Simulation summary

Crystal  Symmetry  Method  Result
MnFe2TcO6  #146  r2SCAN+U  density 5.63 g/cm³
ThRu2Si2  #129  DFT (r2SCAN)  volume 17.2 Å³/atom